| Crystal | Symmetry | System | Functional | Remark | Result | experimental value |
|---|---|---|---|---|---|---|
| HfWO4 | Pc | - | DFT-PBEsol | - | enthalpy of formation -2.6 eV per atom | - |
| LiCdIn2 | F-43m | - | DFT (LDA) | doubtful: it includes the strain energy of another functional's geometry | enthalpy of formation -0.1 eV per atom | - |
| Pb2HfRuO6 | I4mm | - | SevenNet-0 (machine-learned potential) | - | lowest optical phonon frequency at Γ (imaginary shown as negative) -66.35 cm-1 | - |
| CoNiGeSi | Pm | [001] axis strained by +2%, remaining dimensions unchanged | rSCAN | - | DOS within ~0.2 eV of E_F 0.345 states/eV per atom | - |
| SiWO5 | Pm | - | PET-OMat-S (machine-learned potential) | - | average volume per atom 14 A^3/atom | - |
| tetragonal perovskite PbTiO3 | - | - | DFT-PBE | doubtful: it relaxed to a cell whose proportions differ from the given one's by over 8% | enthalpy of formation -2.3 eV per atom | formation enthalpy -286.5 kcal/mol, or -2.485 eV/atom (distorted CaTiO3 type, 298 K) |
| Li2Cu2NCl | Immm | +1.5% biaxial strain in the (010) plane | DFT-PBE | doubtful | harmonic average of the effective mass of holes over crystal directions 1.373 m_0 | - |
| PtNiGe2 | Pmc2_1 | - | DFT (LDA) | - | enthalpy of formation -0.4 eV per atom | - |
| PbSi2Ge3 | I-4m2 | on the lattice of SnSi2Ge3 | DFT-PBEsol | - | mean nearest-neighbour (NN) spacing 2.442 Å; mean Pb-site bond distance (CN = 4) 2.633 Å | - |
| 1T-PtS2 | - | under biaxial strain of -3.6% in the (0001) plane | DFT (LDA) | doubtful: it relaxed to a cell whose proportions differ from the given one's by over 8% | strain energy per atom 37.05 meV atom⁻¹; average in-plane stress (tensile positive) -9.415 GPa | - |
| Pb3Sn2S2Se3 | R3m | under biaxial strain of +1.5% in the (001) plane | DFT-PBEsol | - | c 50.71 Å; density 7.194 g/cm3; mean nearest-neighbour (NN) spacing 2.967 Å; shortest S–X distance (X in the first shell) 2.889 Å; maximum first-shell bond length around sulfur 2.988 Å; lattice strain Δd/d_0 of the (001) planes -1.688 % | - |
| ordered GeSe0.375Te0.625 | Cm | - | DFT (r2SCAN) | - | shortest Se–X distance (X in the first shell) 2.597 Å; maximum first-shell bond length around selenium 3.285 Å | - |
| Hf4ZrTa5Si6 | P3 | +2.4% biaxial strain in the (0001) plane | DFT-PBE | - | DOS within ~0.4 eV of E_F 0.636 states/eV per atom | - |
| Fe2AuNi | P2/m | - | DFT-PBE | - | density 11.46 g/cm3; mean nearest-neighbour (NN) spacing 2.612 Å; lattice parameter a 4.442 Å; cell parameter along the b axis 2.750 Å; c 4.559 Å; β (conventional cell) 107.0 ° | - |
| YInGa4Al2N8 | Pm | ε_[100] = +2.4%, uniaxial | PET-MAD-S 1.6 (machine-learned potential) | - | average volume per atom 13 A^3/atom | - |
| rock-salt TaC | - | ε_[111] = +1%, uniaxial | DFT (LDA) | - | DOS within ~0.2 eV of E_F 0.327 states/eV per atom; average Fermi velocity 9.251 10⁵ m/s | - |
| EuH2 | Fm-3m | - | HSEsol | - | maximum spin magnetic moment on a single atom 6.661 μ_B | - |
| BiSbS3 | - | sheet | HSE03 | doubtful | conduction band minimum below the vacuum level 5.1 eV | - |
| Al4AsPN2 | P-42m | - | PET-OMAD-S (machine-learned potential) | - | C44 72.55 GPa; Poisson's ratio (Voigt–Reuss–Hill average) 0.262; calculated Vickers hardness (empirical relation) 9.895 GPa; polycrystalline P-wave velocity 7.848 km s⁻¹; v_t (polycrystal) 4.459 km s⁻¹; θ_D from the mean sound velocity 595.4 K | - |
| HgZn3S3Se | P3m1 | - | hybrid DFT (HSE06) | - | calculated min. direct gap 1.975 eV | - |
| BiCl3 | - | sheet, lattice fixed to that of YCl3 | DFT-PBE | doubtful | harmonic average of the effective mass of holes over crystal directions 4.711 m_0 | - |
| Cs2CrV4O13 | Cm | - | DFT (r2SCAN) | - | maximum spin magnetic moment on a single atom 1.860 μ_B | - |
| MgGeN2 | P3m1 | under biaxial strain of +0.5% in the (0001) plane | PET-MAD-S 1.6 (machine-learned potential) | - | lowest optical phonon frequency at Γ (imaginary shown as negative) 173.4 cm-1 | - |
| Cr2ZrTiN4 | Pmm2 | ε_[010] = +1%, uniaxial | MACE-MPA-0 (machine-learned potential) | - | strain energy per atom 0.939 meV atom⁻¹; stress along the uniaxial loading direction (positive for tension) 3.053 GPa | - |